Compound	Symmetry	System	Method	Remark	Isotropic ²⁹Si hyperfine coupling a [MHz]	Axial ²⁹Si hyperfine coupling b (A∥ = a + 2b) [MHz]
diamond cubic Si	Fd-3m	S on Si's site, charge +1, spin 1/2, about C3v symmetry, nucleus: Si with 3 Si at 2.35 Å and 1 S at 2.42 Å, 3.97 Å from the atom with the most spin	r2SCAN on HSE06 geometries	the isotropic part lacks core polarization	-29.5	-10.7
4H-carborundum	-	tungsten-on-silicon substitution, 4H polytype, charge 0, spin 1, on the quasi-cubic site of Si, about C3v symmetry, nucleus: Si with 4 C at 1.87 to 1.89 Å, 3.2 Å from the atom with the most spin, mean of 3 alike	PBEsol on HSE06 geometries	the isotropic part lacks core polarization	-32.6	-1.53